DFT results

SO₂ (No. 41), at 2 GPa / HSE06+D3 / longest center-to-vertex distance in the S coordination polyhedron: 1.423 angstrom / relative volume change: -15.59 %
InS (Pnnm), -3.6% biaxial strain in the (100) plane / r2SCAN / longest center-to-vertex distance in the S coordination polyhedron: 2.528 angstrom / lattice strain perpendicular to the (100) planes: 7.494 %
Zn₆SeSTe₄ (No. 23), -0.8% biaxial strain parallel to (010) / HSE06 / longest center-to-vertex distance in the S coordination polyhedron: 2.448 angstrom / lattice strain perpendicular to the (010) planes: 0.647 %
InGaS₂Se (No. 8), +1.5% biaxial strain parallel to (001) / HSE06 / longest center-to-vertex distance in the S coordination polyhedron: 2.524 angstrom / lattice strain perpendicular to the (001) planes: -1.131 %
SnS (No. 62), ε_[001] = -1.2%, uniaxial / PBEsol / longest center-to-vertex distance in the S coordination polyhedron: 2.683 angstrom / mean lateral strain ε_lat: 0.388 %
Cu₂ZnGeTe₃S (No. 8), ε_[010] = +1.2%, uniaxial / r2SCAN / longest center-to-vertex distance in the S coordination polyhedron: 2.390 angstrom / mean lateral strain ε_lat: -0.343 %
C₃S₂ (No. 64) / HSE06+D3 / longest center-to-vertex distance in the S coordination polyhedron: 1.542 angstrom
LaYTl₂S₄ (No. 10), +2.4% biaxial strain parallel to (001) / r2SCAN / longest center-to-vertex distance in the S coordination polyhedron: 3.353 angstrom / lattice strain perpendicular to the (001) planes: -2.042 %